With r2SCAN (CP2K, on a learned potential's structure, mesh ang: 28, transmission mesh ang: 130), we obtain for the (110) twist grain boundary (Σ = 3) of Cu with O inserted interstitially in cavity 2 a GB resistance-area product (RA) of 0.623 fΩ m².

Calculations on a Σ7(123) grain boundary in Mo with its roomy atom taken out and its tight atom taken out with LDA (SIESTA, on a learned potential's structure, single-ζ) yield a GB resistance-area product (RA) of 0.737 fΩ m².

Calculations on Cu Σ5(310) GB (form II) with r2SCAN (our DFT code, on a learned potential's structure, mesh ang: 28, transmission mesh ang: 130) yield a GB resistance-area product (RA) of 0.206 fΩ m².

Calculations on the Σ19(116) GB of Mo decorated with S in interstice 1 with r2SCAN (CP2K, on a learned potential's structure, mesh ang: 28, transmission mesh ang: 130) yield a GB resistance-area product (RA) of 1.109 fΩ m².

With r2SCAN (CP2K, on a learned potential's structure, mesh ang: 28, transmission mesh ang: 130), we obtain for the Ru (11-22) grain boundary a GB resistance-area product (RA) of 0.396 fΩ m².

Calculations on the Ru (20-21) grain boundary with C at interstitial site 1 with r2SCAN (our DFT code, on a learned potential's structure) yield a GB resistance-area product (RA) of 0.558 fΩ m².

With r2SCAN (our DFT code, on a learned potential's structure), we obtain for a Σ17(410) grain boundary in Cu with C at both interstitial site 1 and the loose substitutional site, and O at the tight substitutional site a GB resistance-area product (RA) of 1.327 fΩ m².

With LDA (SIESTA, on a learned potential's structure, single-ζ), we obtain for a Σ5(210) grain boundary in Cu with S for its roomy atom a GB resistance-area product (RA) of 0.831 fΩ m².

With r2SCAN (our DFT code, on a learned potential's structure, mesh ang: 28, transmission mesh ang: 130), we obtain for the Ru (10-12) grain boundary with O at interstitial site 1 a GB resistance-area product (RA) of 0.718 fΩ m².